Simulation summary

[GGA-PBEsol] Ti3Hf2N5 (#139), substitutional O on the N site (next to 6 Ti), 10% O: density of states within about 0.4 eV of the Fermi level = 0.384 states/eV per atom
[GGA-PBE] HfWO4 (Pc): density of states within about 0.4 eV of the Fermi level = 0.362 states/eV per atom
[optB88-vdW] Ti2Ta3C5 (#12), neutral missing Ta atom (site 1 of 2), 30-atom cell: density of states within about 0.4 eV of the Fermi level = 0.250 states/eV per atom
[r²SCAN] Ti2VHfSi8 (#8): density of states within about 0.4 eV of the Fermi level = 0.351 states/eV per atom, energy of mixing from HfTiSi4 and VTiSi4 in the C2/m structure = 10.28 meV/atom
[GGA-PBEsol] NbPbO3 (#221), substitutional Al on the Pb site, 1 in 8: density of states within about 0.4 eV of the Fermi level = 0.350 states/eV per atom
[r²SCAN] Sn3Cu2Ag10Sb (#6), neutral Sb antisite on the Sn site (site 3 of 3), 32-atom cell: density of states within about 0.4 eV of the Fermi level = 0.229 states/eV per atom
[GGA-PBE] NaCl-type tin monoarsenide, substitutional Si on the As site, 1 in 16: density of states within about 0.4 eV of the Fermi level = 0.387 states/eV per atom
[PBE+D3(BJ)] Pb2CSe2 (I-4m2), P substituting for C, 1 in 5: density of states within about 0.4 eV of the Fermi level = 0.282 states/eV per atom
[GGA-PBE] Ta2Si (ditantalum silicide) (#225): density of states within about 0.4 eV of the Fermi level = 0.673 states/eV per atom
[GGA-PBEsol] Be5Hf (P6/mmm): density of states within about 0.4 eV of the Fermi level = 0.232 states/eV per atom
[r²SCAN] Si4C3Ge (#38), substitutional As on the Ge site, 1 in 4: density of states within about 0.4 eV of the Fermi level = 0.095 states/eV per atom
[GGA-PBE] Rh (elemental rhodium) (#225), neutral H interstitial, 27-atom cell: density of states within about 0.4 eV of the Fermi level = 1.307 states/eV per atom
[GGA-PBE] marcasite-type chromium diantimonide, substitutional Se on the Sb site, 1 in 16 (remark: not the ground state): density of states within about 0.4 eV of the Fermi level = 0.440 states/eV per atom, spin polarisation near the Fermi level = -2.51 %, net spin moment of the cell = 22.04 μB, largest spin moment on one atom = 2.788 μB
[PBE+D3(BJ)] AgLi5AlSn (R3m), Pb substituting for Ag, 1 in 4: density of states within about 0.4 eV of the Fermi level = 0.298 states/eV per atom
[GGA-PBE] SnZrS2TeSe, atomically thin sheet (remark: doubtful): density of states within about 0.4 eV of the Fermi level = 0.240 states/eV per atom
[GGA-PBE] NiTi3Si4 (#6), substitutional As on the Si site (next to 2 Ni, 3 Si and 4 Ti), 6.25% As: density of states within about 0.4 eV of the Fermi level = 0.546 states/eV per atom
[TPSS] Sc3ThAs4 (#221), substitutional Sr on the Th site, 1 in 4: density of states within about 0.4 eV of the Fermi level = 0.211 states/eV per atom
[r²SCAN] NiFe (C2): density of states within about 0.4 eV of the Fermi level = 0.655 states/eV per atom, spin polarisation near the Fermi level = -59.23 %, largest spin moment on one atom = 3.000 μB; vs measured: Fe0.5Ni0.5 (alloy, Fm-3m): ordered moment 2.54 μB (single crystal, for Fe, 300 K, disordered, neutron scattering)
[GGA-PBEsol] AlGaNP (#6): density of states within about 0.4 eV of the Fermi level = 0.069 states/eV per atom
[PBE+D3(BJ)] MoHfSe4 (#164): density of states within about 0.4 eV of the Fermi level = 0.191 states/eV per atom
[r²SCAN] MoHfCN (#156), substitutional P on the N site, 1 in 9: density of states within about 0.4 eV of the Fermi level = 0.360 states/eV per atom
[GGA-PBEsol] Ag2Pt2Mo3W (#6), substitutional Mg on the Ag site (next to 2 Ag, 6 Mo and 4 Pt), 12.5% Mg: density of states within about 0.4 eV of the Fermi level = 0.801 states/eV per atom
[GGA-PBE] GaCuBaP2 (#119), substitutional Cd on the Ga site, 1 in 5 (remark: doubtful): density of states within about 0.4 eV of the Fermi level = 0.204 states/eV per atom
[GGA-PBE] Ru3YB2 (#191): density of states within about 0.4 eV of the Fermi level = 0.640 states/eV per atom
[GGA-PBEsol] NiRuSi (#6), neutral missing Si atom (site 2 of 4), 24-atom cell: density of states within about 0.4 eV of the Fermi level = 0.820 states/eV per atom
[SCAN] CsCl-type HgLi (#221), substitutional Au on the Hg site, 1 in 16: density of states within about 0.4 eV of the Fermi level = 0.297 states/eV per atom
[GGA-PBEsol] CdAg (R-3m): density of states within about 0.4 eV of the Fermi level = 0.265 states/eV per atom
[LDA] MoWTaS6 (#156), substitutional Te on the S site (site 4 of 6), 1 in 24: density of states within about 0.4 eV of the Fermi level = 0.247 states/eV per atom
[RPBE] NiPtGeSi (#31): density of states within about 0.4 eV of the Fermi level = 0.296 states/eV per atom
[GGA-PBEsol] Sn3ZrAsTe7 (#166), middle pair: density of states within about 0.4 eV of the Fermi level = 0.581 states/eV per atom
[GGA-PBEsol] AlSrSi (#187), neutral Al antisite on the Si site, 24-atom cell: density of states within about 0.4 eV of the Fermi level = 0.392 states/eV per atom
[TPSS] TiSi (titanium monosilicide) (#65): density of states within about 0.4 eV of the Fermi level = 0.597 states/eV per atom